Calculated properties

Formula & Symmetry & experiment & Method & Result \\
\hline
Cl5 K1 Sn2 & I4/mcm & - & r²SCAN+rVV10 & enthalpy of formation -1.5 eV per atom \\
Cu1 Fe2 O4 Tl1 & C2/m & - & DFT-r2SCAN & largest site-resolved magnetic moment 3.46 Bohr magnetons; magnetization 0.00 T; energetic preference for ferromagnetism over the lowest-lying alternative ordering -441 meV per magnetic atom \\
marcasite-type iron diphosphide & - & - & DFT-PBE & net spin moment 0.0 μB per atom \\
As1 At3 Ba1 Ra2 & Pmmm & - & DFT-r2SCAN & enthalpy of formation -1.6 eV per atom \\
K3SiTe3 & C2/m & - & DFT-HSE06 & calculated smallest direct band-gap energy Eg,dir 2.88 eV \\
Ni2Si (dinickel silicide) & P-62m & Ni2Si (δ, orthorhombic, Pnma): formation enthalpy -33.6 kcal/mol, or -0.486 eV/atom & DFT-PBE & enthalpy of formation -0.5 eV per atom \\
Cs2Cu3HfF12 & R-3m & - & DFT-r2SCAN & enthalpy of formation -2.8 eV per atom \\
BaB4O7 (barium tetraborate) & Pmn21 & - & an optimally tuned hybrid (PBE-based) & tuned percentage of short-range HF exchange 34.8 %; position variance ⟨r²⟩ − ⟨r⟩² of the tuning Wannier function 0.82 Å² \\
Co7 Fe5 Si8 & P2/m & - & DFT-r2SCAN & enthalpy of formation -0.4 eV per atom \\
Ba1 O6 Os1 Ru1 & P-6c2 & - & DFT-r2SCAN & calculated Eg 0.4 eV \\
ErO(OH) & P21/m & - & DFT-r2SCAN & D_calc 7.85 g/cm3; ΔE vs. competing phases -27 meV/atom \\
In5 Li1 S4 Se4 & F-43m & - & r²SCAN+rVV10 & enthalpy of formation -0.8 eV per atom \\
H14 K2 Zr3 & R-3m & - & DFT-PBE & net spin moment 0.0 μB per atom \\
Zn2SiS4 & Pc & - & DFT-PBE & net spin moment 0.0 μB per atom \\
As3 K1 Mn2 Zn2 & P4mm & - & DFT-r2SCAN & net spin moment 0.0 μB per atom \\
Lu1 N1 O5 Ta2 & C2 & - & DFT-PBE & net spin moment 0.0 μB per atom \\